Computed values

In3Te2 [R-3m] was studied in r²SCAN, where its bulk modulus equals 33 GPa. CoPr2C [Immm, no. 71] was studied in r²SCAN, where its bulk modulus equals 50 GPa.